[r2SCAN+rVV10] W(NtBu)2(NMe2)2 adsorbed on bare Ru(0001), not dissociated, surface concentration 0.63E14 cm-2 (remark: partly dissociated, with a bond stretched by over 18%; at best metastable, as a reacted form is lower in r2SCAN+rVV10): shortest bond from adsorbate C to surface Ru = 2.59 Å, shortest bond from adsorbate W to surface Ru = 2.35 Å, shortest bond from adsorbate N to surface Ru = 2.06 Å, shortest bond from adsorbate H to surface Ru = 1.93 Å, largest change in W-N bond length on adsorption = 0.400 Å, largest change in C-N bond length on adsorption = 0.066 Å
[PW6B95-D3(BJ)//ωB97X-D3(BJ)] reactant complex of the gas-phase abstraction Ir(EtCp)(chd) + OH → Ir(cyclo[C(CHCH3)CHCHCHCH])(chd) + H2O, doublet; chd: 1,3-cyclohexadiene (remark: not checked against measurements): enthalpy at 298 K relative to the separated reactants = -64.2 kJ/mol
[TASK on r2SCAN geometries] F-doped β-Ga2O3 (C2/m, 1.11% of O sites substituted, 6.3×10²⁰ cm⁻³), periodically repeated neutral dopants, site with 3 Ga neighbors (1 tetrahedrally coordinated), r2SCAN lattice constants of the pristine host, site symmetry m, no SOC (remark: the same calculation in HSE06 missed its lab check; another form is close in energy, and other methods may prefer it): Fermi level above the valence band edge = 4.778 eV, rise of the absorption edge = 0.727 eV, optical effective mass of the electrons = 0.406 m_e, unscreened plasma energy = 1.47 eV
[LAK on r2SCAN geometries] non-crystalline In-Zn oxide of metal composition In:Zn = 1:5, In atom (bonded to 6 O; 3.49 Å from the defect) at an O vacancy holding one H (charge -1; as H on metal; the missing O was bonded to 4 Zn; nearest metals Zn at 1.8 Å, Zn at 1.9 Å, Zn at 2.4 Å, Zn at 2.6 Å and Zn at 3.2 Å) (remark: such values missed their lab check, which had only other elements; a learned potential made the glass; it may ionize in a larger cell; metals trap two of the electrons, and in HSE06 such forms are almost never as stable as charge +1): quadrupole coupling C_Q of ¹¹⁵In = -227 MHz